{"formula": "pristine RuAl(110)", "case": "F atom (bonded to Al and Ru of the surface; one of 2 alike) of reacted F2 (split into 2 × F (on Al and Ru)), coverage 1.00 per nm²", "xc": "RPBE ΔSCF on r2SCAN+rVV10 geometries", "remark": "its lab check passed, but had no case like this; other products may be lower", "core-level F 1s binding energy (from the Fermi level, calibrated to one measured line) [eV]": 684.17}
{"formula": "α-cristobalite SiO2(101) with 4.9 F per nm²", "case": "surface F atom (bonded to Si; 0.5 Å below the surface's top heavy atom; one of 4 alike)", "xc": "PBEsol ΔSCF on r2SCAN+rVV10 geometries", "remark": "its lab check passed, but had no case like this", "core-level F 1s binding energy (from the vacuum level, calibrated to one measured line) [eV]": 693.27}
{"formula": "β-Si3N4(0001) with 6.0 NH2 and 6.0 NH per nm²", "case": "F atom (in F4H3MoN2; bonded to Mo; accepting an H bond from N) of the adsorbed product of the step N-MoF5* + N2H4 → N-MoF4(NHNH2)* + HF (earlier: MoF6 binds at N-H and loses F as HF), coverage 0.67 per nm²", "xc": "HSE06 ΔSCF on r2SCAN+rVV10 geometries", "remark": "its lab check passed, but had no case like this; the product may have lower forms", "core-level F 1s binding energy (from the vacuum level of the adsorbate-free surface, calibrated to one measured line) [eV]": 687.06}
{"formula": "Si(100)-(2×1), with one OH and one H on each dimer, and every OH on the same side of the row", "case": "F atom (bonded to 2 Si of the surface) of reacted NF3 (split into N (on Si) and 3 × F (on Si)), coverage 0.85 per nm²", "xc": "PBEsol ΔSCF on r2SCAN+rVV10 geometries", "remark": "other products may be lower", "core-level F 1s binding energy (from the vacuum level of the adsorbate-free surface, calibrated to one measured line) [eV]": 691.65}
{"formula": "clean (0001) surface of ruthenium", "case": "F atom (in C2H6FSi; bonded to Si, and to Ru of the surface) of reacted SiMe3F (split into C2H6FSi (on Ru) and CH3 (on Ru)), coverage 0.99 per nm²", "xc": "r2SCAN ΔSCF on r2SCAN+rVV10 geometries", "remark": "its lab check passed, but had no case like this; other products may be lower", "core-level F 1s binding energy (from the Fermi level, calibrated to one measured line) [eV]": 685.20}
{"formula": "fluorinated wurtzite ZnO(10-10), with 11.9 F per nm²", "case": "surface F atom (bonded to Hf of the adsorbate; level with the adsorbate-free surface's top heavy atom) beside reacted HfCl4 (split into Cl3Hf (on F, O and Zn) and Cl (on Zn)), coverage 0.75 per nm²", "xc": "r2SCAN ΔSCF on r2SCAN+rVV10 geometries", "remark": "its lab check passed, but had no case like this; the surface is metastable, as it has a lower form; other products may be lower", "core-level F 1s binding energy (from the vacuum level of the adsorbate-free surface, calibrated to one measured line) [eV]": 691.66}
{"formula": "pristine TiN(100)", "case": "F atom (bonded to N; one of 3 alike) of intact adsorbed NF3, coverage 0.86 per nm²", "xc": "r2SCAN ΔSCF on r2SCAN+rVV10 geometries", "remark": "its lab check passed, but had no case like this; at best metastable, as a reacted form is lower", "core-level F 1s binding energy (from the Fermi level, calibrated to one measured line) [eV]": 686.86}
{"formula": "amorphous Al2O3 with a surface OH density of 7.2 nm⁻²", "case": "F atom (bonded to Al of the surface; accepting an H bond from O; one of 2 alike) of reacted ClF3 (split into ClFO (with O from the slab, with no bond to the surface) and 2 × F (on Al)), coverage 0.90 per nm²", "xc": "HSE06 ΔSCF on r2SCAN+rVV10 geometries", "remark": "its lab check passed, but had no case like this; one small patch, and a learned potential made the glass; the surface is metastable, as it has a lower form; other products may be lower", "core-level F 1s binding energy (from the vacuum level of the adsorbate-free surface, calibrated to one measured line) [eV]": 688.84}